Q: What does PET-OMat-S (machine-learned potential) give for hexagonal strontium iron gold phosphide Sr₂FeAuP₂ in P-6m2, no. 187 (remark: not the ground state)?
A: The bulk modulus is 51 GPa.

Q: What does DFT-LDA give for tetragonal Al₃P₂As in I-4m2, no. 119?
A: The bulk modulus is 84 GPa.

Task: estimate the r2SCAN meta-GGA result for cubic cerium chromium nitride Ce₃CrN in Pm-3m, no. 221 (remark: doubtful).
Answer: bulk modulus 30 GPa

Q: What does HSE06 hybrid DFT give for cubic intermetallic Nb₃W in Fm-3m, no. 225?
A: The bulk modulus is 213 GPa.

Task: estimate the DFT (PBEsol) result for monoclinic HgTlGaSnBr₄ in Cm, no. 8.
Answer: bulk modulus 19 GPa

Task: estimate the DFT (PBEsol) result for In4Ga3P2As5 in R3m.
Answer: bulk modulus 62 GPa

Q: What does DFT (PBEsol) give for rhombohedral BaCdS₂O₈ in R-3, no. 148?
A: The bulk modulus is 55 GPa.

Task: estimate the SevenNet-l3i5+D3(BJ) (machine-learned potential) result for rhombohedral KMg₂BO₃Cl₂ in R32, no. 155.
Answer: bulk modulus 27 GPa